First-principles data

| crystal | functional | shortest interatomic distance across the interface [Å] | interface dipole (ID) [eV] |
|---|---|---|---|
| CuAl(001) grown on CsO(011) | r2SCAN+rVV10 | 3.39 | 2.78 |
| Ra(110) grown on NaI(110) | r2SCAN+rVV10 | 3.69 | 0.03 |